r2SCAN gives a Zn atom (bonded to 5 O; 3.76 Å from the defect) at an O vacancy holding one H (charge -1; as H on metal; the missing O was bonded to 2 Ga and 2 Zn; nearest metals Zn at 1.3 Å, Zn at 1.6 Å, Ga at 2.3 Å, In at 2.8 Å and Ga at 3.2 Å) in InGaZnO4 quenched into the amorphous state at 3 K ps⁻¹ (remark: not checked against measurements; a learned potential made the glass; it may ionize in a larger cell; metals trap two of the electrons, and in HSE06 such forms are almost never as stable as charge +1; without the cell's charged background, about 0.2 eV higher per unit of positive charge; with the core hole its sign may differ) an initial-state Zn 1s binding energy relative to the average for zinc in the defect-free film of 0.14 eV and an initial-state chemical shift of the Zn 1s XPS binding energy from the same atom's defect-free value of -0.04 eV.

harmonic transition-state theory on RPBE//rev-vdW-DF2 gives the reaction Ni(PF3)4* → Ni(PF3)3* + PF3* on Al/Ni-terminated NiAl(110) precovered with 12.2 Al per nm² (1.64 nm² cell) (remark: may be too fast, as any rise to the separated fragments isn't counted) a log10 of the reactive sticking probability at 300 °C of -20.8.

HSE06 ΔSCF gives an N atom (bonded to 4 Si at 1.79 to 2.03 Å; 4.6 Å from the defect's centre; 3.0 Å into the amorphous Si3N4 from the interface) at an O vacancy (charge +2; 0.4 Å into the amorphous Si3N4 from the interface) in a stack of SiO2/Si3N4 stack (remark: atoms' shifts narrowly missed their lab check; one small model of the interface) a ΔBE (N 1s, same atom, with defect minus without) of 1.96 eV.

r2SCAN+rVV10//rev-vdW-DF2 gives CH3CH2CH(ads) → CH3CH2C(ads) + H(ads) on CoSi(100) with mixed Co/Si termination (remark: the same calculation in rev-vdW-DF2 missed its lab check; the slab's lower magnetic state isn't used) a transition-state energy relative to the adsorbed reactant of 0.73 eV.

transition-state theory on rev-vdW-DF2//r2SCAN+rVV10 gives the reaction O-H* + RuCp2 → O-Ru(C5H5)* + CpH (RuCp2 = bis(cyclopentadienyl)ruthenium) at a full inhibitor layer of butylphosphonic acid (bound by BuPO3H2 + OH* → PC4H10O3* + H2O; 0.7 per nm²) on SiOCH model surface of methylated a-SiO2 (2.8 Si-CH3/nm², 1.4 OH/nm²) (supercell area 1.45 nm², p_gas = 10 Pa) (remark: not checked against measurements; one patch of a glass that a learned potential made; the slab may have a lower form; with estimated vibrations) a log10 of net reaction events per site per second at 150 °C, disregarding competing reactions of -25.6, a log10 of net reaction events per site per second at 250 °C, disregarding competing reactions of -19.8 and a log10 of net reaction events per site per second at 350 °C, disregarding competing reactions of -15.9.

r2SCAN predicts that an O atom (bonded to 1 In and 3 Zn; 3.88 Å from the defect) at interstitial H (charge -1; as a hydroxyl; nearest metals Zn at 2.2 Å, In at 2.4 Å, Zn at 2.5 Å, In at 2.6 Å and Zn at 2.6 Å) in a-InZnO (In:Zn = 1:3) (remark: not checked against measurements; a learned potential made the glass; it may ionize in a larger cell; metals trap two of the electrons, and in HSE06 such forms are almost never as stable as charge +1; includes a lasting rearrangement of the glass; without the cell's charged background, about 0.2 eV higher per unit of positive charge; with the core hole its sign may differ) has an initial-state O 1s binding energy relative to the average for oxygen in the defect-free film of -0.05 eV and an initial-state chemical shift of the O 1s XPS binding energy from the same atom's defect-free value of 0.02 eV.

r2SCAN gives N at a vacancy trap on the Sc sublattice of Al3Sc (scandium trialuminide) (space group Pm-3m, #221) (N adjacent to 4 Al and 1 Sc) a shortest N-Al interatomic distance of 1.95 Å, a shortest N-Sc interatomic distance of 2.24 Å and a distance from N to the nearest ideal Sc lattice site (vacant) of 1.95 Å.

transition-state theory on rev-vdW-DF2//r2SCAN+rVV10 predicts that H2 adsorbed on a full inhibitor layer of (diethylamino)trimethylsilane (bound by SiMe3(NEt2) + H* → SiC3H9* + C4H11N; 2.7 per nm²) on OH-terminated amorphous Al2O3 (7.2 OH nm⁻²) (1.11 nm² of surface per supercell) (remark: r2SCAN+rVV10 missed its lab check on layers' densities and losses; one patch of a glass that a learned potential made; the slab has a lower form) has a log10 of the rate constant for non-dissociative desorption in s⁻¹ at 350 °C of 13.1 and a log10 of the rate constant for non-dissociative desorption in s⁻¹ at 450 °C of 13.0.

r2SCAN+rVV10 gives the etch step (*Ge)(*Si)SiF2 + F2(g) → (*Si)SiF3 + *GeF (F2 breaking the Si-Ge back bond; once the site has reacted with 1 F2; Ge in place of one of the site's Si neighbours) on Si(100) 2×1 with both atoms of every dimer bearing one F (periodic surface cell, 1.18 nm² in area) a zero-point correction to the adsorption energy before reaction of 0.02 eV.

RPBE//rev-vdW-DF2 gives the reaction SiF3CH3* → CH3* + SiF3* on Ir(111) (remark: a much lower path may exist; DFT didn't follow the whole path; the reactant is unbound in this method, so this means little) a transition-state energy relative to the adsorbed reactant of 1.71 eV.

PBEsol on r2SCAN+rVV10 geometries predicts that a free-standing rutile (P42/mnm) TiO2(100) slab with 6 cation layers (bare surfaces) (remark: not checked against measurements; these methods wrongly put other TiO2 phases below rutile) has an energy with the rutile-structured bulk (P42/mnm) taken as zero of 228.8 meV per cation.

harmonic transition-state theory on rev-vdW-DF2 predicts that the reaction MoH(NH2)Cp2* + H* → Mo(NH2)Cp2* + H2* on Mo/N-terminated β-Mo2N(001) (remark: this method missed its lab check on barriers; further bonds break past the saddle) has a log10 of the forward reaction rate per site in s⁻¹ at unit coverages and 200 °C of -0.3, a log10 of the forward reaction rate per site in s⁻¹ at unit coverages and 300 °C of 2.2, a log10 of the forward reaction rate per site in s⁻¹ at unit coverages and 400 °C of 4.0 and a log₁₀(k_−1/s⁻¹), reverse step, per site with θ = 1 for each reacting adsorbate, T = 300 °C of 7.2.

ωB97M-V//ωB97X-D3(BJ) gives the gas-phase ion-pair dissociation e⁻ + TaF(NH2) → Ta(NH2)⁺ + F⁻ + e⁻ (remark: not checked against measurements; a ground state's spin is unsure) a thermochemical threshold Eth(0 K) of 10.22 eV.

HSE06 ΔSCF predicts that a Si atom (bonded to 4 O at 1.60 to 1.63 Å; 5.1 Å into the amorphous SiO2 from the interface) in a stack of β-Ga2O3(010) capped with amorphous SiO2 (remark: atoms' shifts narrowly missed their lab check; one small model of the interface; the frozen core made Si's shifts 12% too large in test molecules) has a Si 2p binding energy shift relative to the average inside the amorphous SiO2 of 0.17 eV.

non-spin-polarized r2SCAN+rVV10//rev-vdW-DF2 gives Ni(CH2CHCH2)(CH2CCH2)* dissociation into Ni(CH2CHCH2)* and CH2CCH2* on the NiSi2(111) surface (remark: the same calculation in rev-vdW-DF2 missed its lab check; these minima needn't be the lowest) a forward barrier height from the neighbouring reactant-side minimum to the transition state of 0.028 eV and an ETS − E(local minimum just after the TS) of 1.098 eV.

ωB97M-V//r2SCAN+rVV10 with a CCSD(T) cluster correction gives the reaction SiH2(g) + H* → SiH3* (insertion in a surface bond) at a surface Ge atom next to Si on Si(001)-2x1:H (slab model with a 2.36 nm² lateral cell) (remark: not checked against measurements; a structure isn't fully relaxed) an E_rxn (product vs. separated reactants) of -2.88 eV.

PBEsol (partly with r2SCAN force constants) + T-matrix and Boltzmann transport predicts that a F_i center in c-boron nitride (defect charge +1, carrier-phonon scattering not included) (remark: the same calculation in r2SCAN missed its lab check on dopants that give free carriers; the defect's scattering is probably a little low; from a small supercell, whose images affect the defect strongly) has a lattice thermal conductivity κL (300 K, 1e17 defects/cm³) of 867 W/(m K), a κph (T = 300 K, n_def = 1 × 10¹⁸ cm⁻³) of 855 W/(m K), a kL (300 K, defect conc. 1e19 cm⁻³) of 770 W/(m K), a lattice thermal conductivity (LTC) with 1 × 10^20 defects/cm^3 at T = 300 K of 472 W/(m K) and a phonon heat conductivity for 1 × 10²¹ defects per cubic centimeter at 300 K of 176 W/(m K).

rev-vdW-DF2 predicts that the reaction Ru(tmm)(CO)3* → Ru(CH2C(CH)CH2)(CO)3* + H* on Ru(10-11) (tmm: trimethylenemethane) (remark: this method missed its lab check) has a transition-state energy relative to the adsorbed reactant of 0.55 eV and an Ea,app (from the gas-phase reactant) of -3.75 eV.

r2SCAN+SOC predicts that Li5 Na2 Sn4 (space group R-3m, #166) (geometry optimized at the r²SCAN level) has a G/A (ballistic) across (0001) of 0.0455 ×10¹⁵ S/m², a G/A (ballistic) across (10-10) of 0.256 ×10¹⁵ S/m², a G/A (ballistic) across (11-20) of 0.257 ×10¹⁵ S/m² and a G/A (ballistic) across (10-11) of 0.256 ×10¹⁵ S/m².

rev-vdW-DF2 predicts that the sublimation Al2(NEt2)2H4(s) → Al2(NEt2)2H4(g) (molecular crystal, SG P21/c, 2 f.u./primitive cell) (remark: this method missed its lab check on differences between like compounds; this functional's sublimation energies depend on the pseudopotentials) has a sublimation energy excluding zero-point and thermal contributions of 97.4 kJ/mol, an enthalpy of sublimation at 298 K of 93.5 kJ/mol, a negative of the intermolecular lattice energy of 98.9 kJ/mol and a negative of the monomer deformation energy in the crystal (−E_def) of -1.5 kJ/mol.

r2SCAN+rVV10 predicts that the etch step CF4(g) → CF3 (on 1 O) + F (on 2 In) (CF4 breaking its C-F bond) on clean bixbyite-type In2O3(111) (simulation box with 1.78 nm² in-plane area) (remark: charges from the smooth valence density) has a Bader charge of the reacting In atom at the transition state of 1.96 e, a Bader charge of the reacting O atom at the transition state of -1.12 e, a Bader charge of the reacting C atom at the transition state of 2.34 e and a Bader charge of the reacting F atom at the transition state of -0.66 e.

r2SCAN predicts that an O vacancy holding one H in amorphous In-Ga-Zn oxide (In:Ga:Zn = 2:3:1) (charge +1, with H bonded to Ga at 1.58 Å, Ga at 2.10 Å, and 2.48 Å from the nearest O) (remark: a learned potential made the glass; this method's wavenumbers just missed their lab check) has a highest harmonic vibrational frequency of H of 1818 cm-1 and a Bader net charge on hydrogen of -0.44 e.

r2SCAN gives wurtzite-phase Al0.67Sc0.33N in which 4.17% of the anions are replaced by carbon and 4.17% by oxygen (fully relaxed Al32Sc16C2N44O2 supercell, one special quasi-random structure) (remark: the same calculation in r2SCAN+rVV10 missed its lab check) an optical dielectric constant normal to the c-axis of 5.01 and an ε∞ parallel to c of 5.37.

r2SCAN+rVV10 gives a free-standing (110) slab of polar orthorhombic (Pca21) HfO2 with 8 cation layers (polarization along c, NH substituted for O on both surfaces, 3 per surface per 36 Å² cell) (remark: not checked against measurements) a tensile surface stress along the 5.04 Å in-plane lattice vector (compression negative) of -3.38 N/m, a surface stress τ transverse to the 5.04 Å unit-cell edge (τ > 0 tensile) of 2.57 N/m and a shear surface stress along the 5.04 Å cell edge (absolute value) of 0.01 N/m.